the cadmium aluminum sulfide CdAl2S4 (P21, monoclinic) was studied in r²SCAN, where its mass per unit volume equals 3.06 g/cm3, its energy relative to the most stable decomposition products equals 51 meV per atom and its cohesive energy equals 3.98 eV per atom. In experiments on CdAl2S4 (thiogallate, I-4), the density is 3.06 g/cm³.